Task: estimate the rVV10 result for Ru11Co (space group Pmm2).
Answer: mean density of states in a window of roughly ±0.4 eV centred on EF 0.987 states/eV per atom, spin polarisation near the Fermi level -0.05 % and max. atomic spin moment ms 0.753 μ_B

Q: What does LDA (VWN) give for titanium(IV) sulfide (TiS2) (space group P-3m1, no. 164) (+1.5% biaxial strain in the (0001) plane)?
A: The average Fermi velocity is 3.185 10⁵ m/s.